Compound & Symmetry & System & Method & Remark & Result \\
\hline
α-Al2O3 & R-3c & interstitial Ni, charge -1, spin 1/2, about C1 symmetry, nucleus: O with 4 Al at 1.81 to 2.01 Å and 1 Ni at 2.22 Å, 2.22 Å from the atom with the most spin & DD-PBE0 on HSE06 geometries & this charge is never the stable one & ¹⁷O isotropic hyperfine coupling constant -215 MHz; anisotropic part b of the ¹⁷O hyperfine interaction (A∥ = a$_{iso}$ + 2b) -11.3 MHz; nuclear quadrupole coupling constant of ¹⁷O 1.27 MHz; integrated spin magnetization in the atom's Voronoi volume 0.092 electrons \\
ferroelectric orthorhombic HfO$_2$ & - & Si-Ti pair (Si$_{Hf}$–Ti$_{Hf}$), charge -3, spin 3/2, about C1 symmetry, nucleus: O with 1 Si at 1.68 Å and 2 Hf at 2.17 to 2.22 Å, 3.65 Å from the atom with the most spin & r2SCAN on HSE06 geometries & a state with opposed spins is lower; the ground state is unsure; the electron may be partly the host's own; in a test radical the isotropic part was over 25% off the all-electron value & ¹⁷O isotropic hyperfine coupling constant -23.6 MHz; anisotropic part b of the ¹⁷O hyperfine interaction (A∥ = a$_{iso}$ + 2b) -3.37 MHz \\
low quartz (SiO$_2$) & - & As-Hf pair (As$_{Si}$–Hf$_{Si}$), charge 0, spin 1/2, about C1 symmetry, nucleus: O with 1 Si at 1.63 Å, 1 As at 1.86 Å and 1 Hf at 2.84 Å, 1.86 Å from the atom with the most spin & DFT-HSE06 & this charge is never the stable one & ¹⁷O isotropic hyperfine coupling constant -125 MHz; anisotropic part b of the ¹⁷O hyperfine interaction (A∥ = a$_{iso}$ + 2b) -38.8 MHz; nuclear quadrupole coupling constant of ¹⁷O -5.78 MHz; electric field gradient asymmetry parameter 0.76; integrated spin magnetization in the atom's Voronoi volume 0.226 electrons; l = 0 projected spin population in the atom's PAW sphere 0.015 electrons \\
monoclinic ZrO$_2$ & P2$_1$/c & Ir dopant on a Zr site (Ir$_{Zr}$), charge +2, spin 3/2, about C1 symmetry, nucleus: O with 1 Ir at 1.98 Å and 3 Zr at 2.23 to 2.42 Å, 1.98 Å from the atom with the most spin & DFT-HSE06 & - & ¹⁷O isotropic hyperfine coupling constant -4.44 MHz; anisotropic part b of the ¹⁷O hyperfine interaction (A∥ = a$_{iso}$ + 2b) 4.42 MHz; nuclear quadrupole coupling constant of ¹⁷O -4.96 MHz; electric field gradient asymmetry parameter 0.13; integrated spin magnetization in the atom's Voronoi volume 0.136 electrons; l = 0 projected spin population in the atom's PAW sphere 0.002 electrons \\